Computed values

We ran r²SCAN+U on NaFeGe₂O₆ pyroxene and found that its electron m* at 21° relative to [101] is 21 m₀.

We ran r²SCAN+U on CsFeO4 [Pnma] and found that its electron effective mass along [010] is 12 m₀, its effective electron mass in the c direction is 14 m₀ and its electron effective mass along the a axis is 31 m₀.

We ran r²SCAN+U+rVV10 on Br5 Mn1 Na1 Sr1 [C2/c, #15] and found that its electron mass 10° off the c-axis is 0.45 m₀ and its me* perpendicular to that axis is 0.40 m₀.

We ran r²SCAN+rVV10 on C₁₃H₁₅NO [P1̄, #2] and found that its electron m* at 22° relative to [011̄] is 2.0 m₀, its electron m* at 9° relative to [11̄1̄] is 4.2 m₀ and its me* (14° from [100]) is 7.4 m₀.

We ran DFT-r2SCAN on Au2 F8 Zn1 [P4/mcc, #124] and found that its conduction-band effective mass parallel to the ab plane is 2.2 m₀ and its effective electron mass in the c direction is 0.82 m₀.

We ran r²SCAN+rVV10 on H7 Ir1 Na2 [C2/c, #15] and found that its me* (12° from [100]) is 0.47 m₀, its electron effective mass along [010] is 0.74 m₀ and its me* (12° from c*) is 0.81 m₀.

We ran r²SCAN+rVV10 on C₂₆H₂₈CdN₄O₈ [P1̄, #2] and found that its me* (8° from [100]) is 11 m₀ and its me* (9° from c*) is 43 m₀.

When Al2 Mg1 O16 Si6 [P1, #1] is calculated with DFT-r2SCAN, the electron m* at 30° relative to [101] is 0.54 m₀, the electron m* at 20° relative to [11̄1̄] is 0.56 m₀ and the electron m* at 18° relative to [011̄] is 0.58 m₀.

We ran DFT-r2SCAN on Cs4Pu3O10 [Amm2] and found that its electron effective mass along [010] is 3.0 m₀ and its electron effective mass along the a axis is 21 m₀.

When Cl6 Li1 Na1 Nb1 [P3̄1c, #163] is calculated with r²SCAN+rVV10, the conduction-band effective mass parallel to the ab plane is 3.3 m₀ and the effective electron mass in the c direction is 13 m₀.

When As1 F6 K1 Ni1 [P3, #143] is calculated with r²SCAN+U, the conduction-band effective mass parallel to the ab plane is 13 m₀ and the effective electron mass in the c direction is 16 m₀.

We ran r²SCAN+rVV10 on At1 Au1 [C2/m, #12] and found that its electron m* at 3° relative to [101] is 0.17 m₀, its electron m* at 9° relative to [101̄] is 0.30 m₀ and its electron effective mass along [010] is 0.52 m₀.